Computed values

At the DFT-r2SCAN level, Ag(BF4)F (P4/n) shows an electrons per atom (filled shells, Ag 4d) of 9.3, a band centre from the valence band top (filled shells, Ag 4d) of -1.89 eV, an electrons per atom (filled shells, B 2p) of 0.8, a band centre from the valence band top (filled shells, B 2p) of -5.78 eV, an electrons per atom (filled shells, F 2p) of 5.6 and a band centre from the valence band top (filled shells, F 2p) of -3.40 eV. According to DFT-r2SCAN, monoclinic Ba₃Ag₄In₇ (C2/m, #12) has an electrons per atom (filled shells, Ba 5p) of 6.0, a band centre from the Fermi level (filled shells, Ba 5p) of -13.85 eV, an electrons per atom (filled shells, Ag 4d) of 9.8, a band centre from the Fermi level (filled shells, Ag 4d) of -5.04 eV, an electrons per atom (filled shells, In 5s) of 1.4 and a band centre from the Fermi level (filled shells, In 5s) of -5.30 eV. According to r2SCAN+rVV10, trigonal RbYSnCl₆ (P312, #149) has an electrons per atom (filled shells, Rb 4p) of 6.0, a band centre from the valence band top (filled shells, Rb 4p) of -9.46 eV, an electrons per atom (filled shells, Y 4d) of 1.6, an electrons per atom (filled shells, Sn 5s) of 2.0, a band centre from the valence band top (filled shells, Sn 5s) of -4.19 eV and an electrons per atom (filled shells, Sn 5p) of 1.3. According to r2SCAN+U, tetragonal LiMnInF₆ (P4₂nm, #102) has an electrons per atom (filled shells, F 2p) of 5.7 and a band centre from the valence band top (filled shells, F 2p) of -4.25 eV. According to DFT-r2SCAN, rhombohedral Sr₃Ce₃NpN₈ (R-3m, #166) has an electrons per atom (filled shells, Ce 5d) of 1.7, a band centre from the valence band top (filled shells, Ce 5d) of -2.33 eV, an electrons per atom (filled shells, Ce 4f) of 0.9, a band centre from the valence band top (filled shells, Ce 4f) of -1.26 eV, an electrons per atom (filled shells, Np 6d) of 1.9 and a band centre from the valence band top (filled shells, Np 6d) of -2.71 eV. At the DFT-r2SCAN level, FeNi15Ge4 (P4/mmm) shows an electrons per atom (filled shells, Ge 4p) of 3.1 and a band centre from the Fermi level (filled shells, Ge 4p) of -4.99 eV. According to r2SCAN+rVV10, triclinic C₁₄H₁₁NO (P-1, #2) has an electrons per atom (filled shells, C 2p) of 2.8, a band centre from the valence band top (filled shells, C 2p) of -4.80 eV, an electrons per atom (filled shells, H 1s) of 0.7, a band centre from the valence band top (filled shells, H 1s) of -5.74 eV, an electrons per atom (filled shells, O 2p) of 4.7 and a band centre from the valence band top (filled shells, O 2p) of -3.34 eV. At the DFT-r2SCAN level, hexagonal Nb₄InGaB₂ (P-6m2, #187) shows an electrons per atom (filled shells, Nb 4d) of 4.1, a band centre from the Fermi level (filled shells, Nb 4d) of -2.47 eV, an electrons per atom (filled shells, In 5s) of 1.1, a band centre from the Fermi level (filled shells, In 5s) of -5.46 eV, an electrons per atom (filled shells, In 5p) of 2.1 and a band centre from the Fermi level (filled shells, In 5p) of -2.79 eV. According to DFT-r2SCAN, monoclinic Tm(SeO₃)F (P2₁/c, #14) has an electrons per atom (filled shells, Tm 5d) of 1.1, a band centre from the valence band top (filled shells, Tm 5d) of -3.69 eV, an electrons per atom (filled shells, Se 4p) of 2.1, a band centre from the valence band top (filled shells, Se 4p) of -4.72 eV, an electrons per atom (filled shells, O 2p) of 4.9 and a band centre from the valence band top (filled shells, O 2p) of -2.63 eV. At the r2SCAN+rVV10 level, orthorhombic Ba₄In₂O₇ (Cmcm, #63) shows an electrons per atom (filled shells, Ba 5p) of 5.9, a band centre from the valence band top (filled shells, Ba 5p) of -11.35 eV, an electrons per atom (filled shells, In 5s) of 0.6, a band centre from the valence band top (filled shells, In 5s) of -5.17 eV, an electrons per atom (filled shells, In 5p) of 0.8 and a band centre from the valence band top (filled shells, In 5p) of -3.05 eV. According to DFT-r2SCAN, trigonal kalsilite (KAlSiO₄) has an electrons per atom (filled shells, K 3p) of 6.0, a band centre from the valence band top (filled shells, K 3p) of -11.35 eV, an electrons per atom (filled shells, Al 3p) of 0.7, a band centre from the valence band top (filled shells, Al 3p) of -3.57 eV, an electrons per atom (filled shells, Si 3p) of 0.9 and a band centre from the valence band top (filled shells, Si 3p) of -3.99 eV. At the DFT-r2SCAN level, orthorhombic Ca₂Cu₃Zn₄ (Fmmm, #69) shows an electrons per atom (filled shells, Cu 3d) of 9.8, a band centre from the Fermi level (filled shells, Cu 3d) of -3.24 eV, an electrons per atom (filled shells, Zn 3d) of 10 and a band centre from the Fermi level (filled shells, Zn 3d) of -7.55 eV.